DFT results

When initially bare InP(110), after adsorbing 6.1 HF per nm² (1.47 nm² cell) is calculated with r²SCAN+rVV10 (remark: from a provisional projection), the mean F-In ICOHP (added F bonded to 1 H and 1 In) is -3.01 eV, the mean F-In bond order ICOBI (added F bonded to 1 H and 1 In) is 0.31, the mean F-H ICOHP (added F bonded to 1 H and 1 In) is -5.85 eV and the mean F-H bond order ICOBI (added F bonded to 1 H and 1 In) is 0.41.

When originally adsorbate-free bixbyite In2O3(111) following oxygen-to-fluorine exchange (1.7 O removed per nm², 2 F added per O removed) (1.78 nm² surface cell) is calculated with r²SCAN+rVV10 (remark: from a provisional projection), the mean ICOHP per F-In bond, added F with 2 In neighbors is -2.94 eV and the ICOBI-derived mean bond order of F–In bonds formed by added F having 2 In in the first coordination shell is 0.31.